We ran r²SCAN on an In atom (bonded to 6 O at 2.10 to 2.47 Å) in amorphous In-Ga-Zn oxide (In:Ga:Zn = 1:3:2) (defect-free, quenched sample 1) (remark: such values missed their lab check, which had only other elements; a learned potential made the glass; the sign means little, as η is near 1) and found that its C_Q (e²qQ/h) of ¹¹⁵In is 199 MHz and its EFG tensor asymmetry is 0.93. When an In atom (bonded to 4 O and 1 H; to 5 O without the defect; 2.06 Å from the defect) at an O vacancy holding one H (charge +1; as H on metal; the missing O was bonded to 2 In and 2 Zn; nearest metals In at 1.9 Å, In at 2.4 Å, Zn at 2.8 Å, Zn at 2.8 Å and Zn at 3.0 Å) in amorphous InGaZnO4 cooled from the melt at 270 K/ps is calculated with r²SCAN (remark: such values missed their lab check, which had only other elements; a learned potential made the glass), the C_Q (e²qQ/h) of ¹¹⁵In is 222 MHz and the EFG tensor asymmetry is 0.84. We ran HSE06 on r²SCAN geometries on an In atom (bonded to 5 O at 2.07 to 2.31 Å) in amorphous In-Ga-Zn oxide (In:Ga:Zn = 5:1:3) (defect-free, quenched sample 2) (remark: such values missed their lab check, which had only other elements; a learned potential made the glass) and found that its C_Q (e²qQ/h) of ¹¹⁵In is -181 MHz. We ran LAK on r²SCAN geometries on an In atom (bonded to 5 O; 3.45 Å from the defect) at interstitial H (charge +1; as a hydroxyl; nearest metals Zn at 2.5 Å, Zn at 2.5 Å, Zn at 2.6 Å, Zn at 2.7 Å and Ga at 3.2 Å) in amorphous indium gallium zinc oxide with an atomic ratio of In:Ga:Zn = 1:1:4 (remark: such values missed their lab check, which had only other elements; a learned potential made the glass) and found that its C_Q (e²qQ/h) of ¹¹⁵In is -249 MHz. When an In atom (bonded to 5 O and 1 H; to 5 O without the defect; 2.14 Å from the defect) at an O vacancy holding one H (charge -1; as H on metal; the missing O was bonded to 1 In and 2 Zn; nearest metals Zn at 1.6 Å, Zn at 1.9 Å, In at 2.0 Å, Zn at 3.0 Å and Zn at 3.1 Å) in amorphous indium gallium zinc oxide with an atomic ratio of In:Ga:Zn = 1:1:2 is calculated with r²SCAN (remark: such values missed their lab check, which had only other elements; a learned potential made the glass; it may ionize in a larger cell; metals trap two of the electrons, and in HSE06 such forms are almost never as stable as charge +1; the sign means little, as η is near 1), the C_Q (e²qQ/h) of ¹¹⁵In is 252 MHz and the EFG tensor asymmetry is 0.92. When an In atom (bonded to 5 O and 1 H; to 5 O without the defect; 2.01 Å from the defect) at interstitial H (charge -1; as H on metal; nearest metals In at 2.0 Å, In at 2.0 Å, In at 2.5 Å, In at 3.0 Å and Zn at 3.1 Å) in amorphous In-Ga-Zn oxide (In:Ga:Zn = 10:1:1) is calculated with LAK on r²SCAN geometries (remark: such values missed their lab check, which had only other elements; a learned potential made the glass; usually not the lowest form at this charge), the C_Q (e²qQ/h) of ¹¹⁵In is 105 MHz. When an In atom (bonded to 5 O; 3.26 Å from the defect) at interstitial H (charge -1; as H on metal; nearest metals Ga at 1.6 Å, Zn at 2.4 Å, In at 2.7 Å, In at 3.3 Å and In at 3.3 Å) in amorphous indium gallium zinc oxide with an atomic ratio of In:Ga:Zn = 2:1:1 is calculated with LAK on r²SCAN geometries (remark: such values missed their lab check, which had only other elements; a learned potential made the glass; usually not the lowest form at this charge), the C_Q (e²qQ/h) of ¹¹⁵In is 204 MHz. When an In atom (bonded to 6 O at 2.07 to 2.60 Å) in amorphous indium gallium oxide with an atomic In:Ga ratio of 3:1 (defect-free, melt-quenched sample 3) is calculated with r²SCAN with semicore states (remark: such values missed their lab check, which had only other elements; a learned potential made the glass), the C_Q (e²qQ/h) of ¹¹⁵In is 265 MHz.